Simulation summary

NiPt2Ta in I-4m2, no. 119; HISS+SOC; calculated bandgap 0.0 eV
LN-type zinc metastannate, -0.75% (11-20) biaxial strain; PBEsol+D3(BJ) (remark: doubtful); hole effective mass m_h* harmonically averaged over directions 2.840 m0